At the HSE06 level, tetragonal GaIr4Fe3 (P4/mmm) (remark: without LO-TO splitting) shows a highest zone-center phonon of 304 cm-1. According to PET-OMAD-S (machine-learned potential), MgCd2HgS2Se2 (Pm) has a shear modulus (Hill average) of 14.67 GPa, a Young's modulus (Hill average) of 40.32 GPa, a highest zone-centre vibration of the computed cell of 335.1 cm⁻¹, an energy of mixing from Cd3HgS2Se2 and Mg3HgS2Se2 in the Pmm2 structure of 0.493 meV/atom, a Poisson's ratio (Hill average) of 0.374 and a longitudinal speed of sound in a polycrystal of 3.686 km/s.